Calculated properties

PET-OMat-S (machine-learned potential) run on VCrFe10Pd4 [Cmmm] (remark: doubtful: it relaxed to a cell whose proportions differ from the given one's by over 8%) finished: transverse speed of sound in a polycrystal = 1.772 km/s, elastic Debye temperature = 255.7 K
PET-OMat-S (machine-learned potential) run on orthorhombic Fe5Sb2As2 [Imm2, No. 44] finished: transverse speed of sound in a polycrystal = 2.495 km/s, elastic Debye temperature = 331.5 K
DFT-r2SCAN run on Al3SbAs2 [Cmcm] finished: transverse speed of sound in a polycrystal = 2.566 km/s, elastic Debye temperature = 316.0 K
DFT-PBEsol run on SrCaMg4O6 [C2/m] finished: transverse speed of sound in a polycrystal = 4.280 km/s, elastic Debye temperature = 622.7 K
vdW-DF-C09 run on cubic ZnCu3O4 [Pm-3m, No. 221] finished: transverse speed of sound in a polycrystal = 2.906 km/s, elastic Debye temperature = 463.4 K
PET-OMat-S (machine-learned potential) run on orthorhombic La3LuNi4Sn2 [Amm2, No. 38] finished: transverse speed of sound in a polycrystal = 1.728 km/s, elastic Debye temperature = 207.6 K
MACE-MPA-0 (machine-learned potential) run on Ru8SiGe7 [R3] finished: transverse speed of sound in a polycrystal = 3.045 km/s, elastic Debye temperature = 414.6 K
DFT-r2SCAN run on orthorhombic ordered Al0.25In0.75P0.25As0.25Sb0.5 [Amm2, No. 38] finished: transverse speed of sound in a polycrystal = 2.371 km/s, elastic Debye temperature = 254.6 K
MACE-MPA-0 (machine-learned potential) run on monoclinic K2AgAuSeS [Cm, No. 8] finished: transverse speed of sound in a polycrystal = 1.721 km/s, elastic Debye temperature = 189.4 K
PET-OMAD-S (machine-learned potential) run on monoclinic Pd6In5Sn3 [Cm, No. 8] finished: transverse speed of sound in a polycrystal = 1.347 km/s, elastic Debye temperature = 166.0 K
SevenNet-l3i5 (machine-learned potential) run on monoclinic ordered Y3As0.5Sb0.5Bi2 [C2, No. 5] finished: transverse speed of sound in a polycrystal = 1.853 km/s, elastic Debye temperature = 197.6 K
PET-OMAD-S (machine-learned potential) run on tetragonal ordered LaYAl1.5Ga0.5 [P-4m2, No. 115] finished: transverse speed of sound in a polycrystal = 2.079 km/s, elastic Debye temperature = 239.9 K
DFT-r2SCAN run on monoclinic ordered Cd0.25Hg0.25Zn0.5Se [Pm, No. 6] finished: transverse speed of sound in a polycrystal = 1.796 km/s, elastic Debye temperature = 203.2 K
MACE-MPA-0 (machine-learned potential) run on triclinic Co2NiPt7Cu6 [P1, No. 1] finished: transverse speed of sound in a polycrystal = 1.871 km/s, elastic Debye temperature = 263.9 K
MACE-MPA-0 (machine-learned potential) run on Sr4BiSbO [Cmcm] finished: transverse speed of sound in a polycrystal = 2.220 km/s, elastic Debye temperature = 231.9 K
MACE-MPA-0 (machine-learned potential) run on rhombohedral Zr3ON [R3c, No. 161] finished: transverse speed of sound in a polycrystal = 3.669 km/s, elastic Debye temperature = 498.0 K
PET-OMat-S (machine-learned potential) run on tetragonal ordered Sr2Ir2GaSi0.5Ge0.5 [I4mm, No. 107] finished: transverse speed of sound in a polycrystal = 2.013 km/s, elastic Debye temperature = 229.7 K
DFT-PBEsol run on tetragonal PtPd4Ni4 [I4/mmm, No. 139] finished: transverse speed of sound in a polycrystal = 2.567 km/s, elastic Debye temperature = 365.4 K
PET-OMat-S (machine-learned potential) run on monoclinic ordered Hf0.75Zr0.25CoZn [Cm, No. 8] finished: transverse speed of sound in a polycrystal = 2.444 km/s, elastic Debye temperature = 328.6 K
PET-OMAD-S (machine-learned potential) run on orthorhombic PdPt3Cu2Al2 [Fmm2, No. 42] finished: transverse speed of sound in a polycrystal = 2.346 km/s, elastic Debye temperature = 328.5 K
PET-OMat-S+D3(BJ) (machine-learned potential) run on monoclinic LiAg3Cu2P2S8 [C2, No. 5] finished: transverse speed of sound in a polycrystal = 2.069 km/s, elastic Debye temperature = 261.0 K
MACE-MPA-0 (machine-learned potential) run on orthorhombic Ca4Co3NiO4 [Fmmm, No. 69] finished: transverse speed of sound in a polycrystal = 2.967 km/s, elastic Debye temperature = 393.5 K
DFT-PBEsol run on monoclinic Sc4Ga2Ge3O15 [Cc, No. 9] finished: transverse speed of sound in a polycrystal = 3.724 km/s, elastic Debye temperature = 540.8 K
DFT-r2SCAN run on orthorhombic ordered Ta0.75Nb0.25Pd2 [Immm, No. 71] finished: transverse speed of sound in a polycrystal = 2.134 km/s, elastic Debye temperature = 285.6 K